{"compound": "thermal ALD of NiSi from sequential [Ni(Me-amd)2], SiHCl3 and H2 pulses, in that order, on mixed Ni/Si-terminated NiSi(111)", "system": "doses: 10 Pa for 2 s then 100 Pa for 10 s then 100 Pa for 10 s, with 5 s purges, Me-amd: N,N'-dimethylacetamidinate", "method": "a mean-field microkinetic model on r²SCAN+rVV10//rev-vdW-DF2 (worse than guessing on published processes)", "remark": "this model missed its lab check; growth from the precursor alone may be false; the precursor already loosens a ligand as it lands; the model has no sink for the precursor's carbon, so any that stays limits growth; unlimited, CVD-like growth from an endless supply of gas, off the film's composition, with solid C favoured", "net growth per cycle (GPC) of Ni at 200 °C [atoms/nm²]": 2.9, "net growth per cycle (GPC) of Ni at 300 °C [atoms/nm²]": 84}